According to ωB97M-V/SMD//B3LYP-D4, the fourth intermediate in the aqueous cleavage of the Si-N bond of Si(NH2)3-NH2 (a cluster model of silicon nitride) by water (helped by acetic acid) (3 further explicit waters, etchant at 1 mol/L, associative path; at this point: adduct) has a WBI of the Si–N bond to the leaving group of 0.83, an intrinsic atomic orbital (IAO) charge on the Si center of 1.74 e, an intrinsic atomic orbital (IAO) charge of the departing nitrogen of -1.04 e and a Wiberg bond index of the newly formed Si–O bond of 0.70.

At the ωB97M-V/SMD//B3LYP-D4 level, the intermediate species in Si–N bond rupture via HF attack on Si(NH$_{2}$)$_{3}$-N(CH$_{3}$)$_{2}$ (a molecular model of SiCN) in aqueous medium (3 further explicit waters, etchant at 1 mol/L, associative path; at this point: adduct) shows a WBI of the Si–N bond to the leaving group of 0.36, an intrinsic atomic orbital (IAO) charge on the Si center of 1.76 e, an intrinsic atomic orbital (IAO) charge of the departing nitrogen of -0.48 e and a Wiberg bond index of the newly formed Si–F bond of 0.49.

According to ωB97M-V/SMD//B3LYP-D4, Si(NH$_{2}$)$_{3}$-NH$_{2}$ (silicon nitride cluster model) + H$_{3}$PO$_{4}$ in water at the first intermediate of Si-N cleavage (3 further explicit waters, etchant at 1 mol/L, associative path; at this point: adduct) has a WBI of the Si–N bond to the leaving group of 0.85, an intrinsic atomic orbital (IAO) charge on the Si center of 1.74 e, an intrinsic atomic orbital (IAO) charge of the departing nitrogen of -1.04 e and a Wiberg bond index of the newly formed Si–O bond of 0.62.

According to ωB97M-V/SMD//B3LYP-D4, the third transition state in the aqueous cleavage of the Si-N bond of Si(NH2)2F-NHSiH3 (a cluster model of silicon nitride) by acetic acid (3 further explicit waters, etchant at 1 mol/L, associative path; at this point: 2 H transfers) has a WBI of the Si–N bond to the leaving group of 0.78, an intrinsic atomic orbital (IAO) charge on the Si center of 1.81 e and an intrinsic atomic orbital (IAO) charge of the departing nitrogen of -1.18 e.